Computed values

compound; symmetry; case; theory; remark; D(E) averaged from about 0.4 eV below to about 0.4 eV above E_F [states/eV per atom]; electron spin polarization in an energy window around E_F [%]; Hill-averaged shear modulus G_H [GPa]; Young's modulus (Voigt–Reuss–Hill average) [GPa]; stiffness matrix element C11 [GPa]; stiffness matrix element C12 [GPa]
Mn23B6; Fm-3m; 1.5 GPa; DFT-PBEsol; doubtful; 1.161; 13.15; 139.0; 357.4; 430.1; 201.9